When a neutral O vacancy (site 3 of 5) in Lu2GeSiO7 (space group Cm) (33-atom cell, from the pure elements) is calculated with PBEsol, the formation energy is 4.23 eV.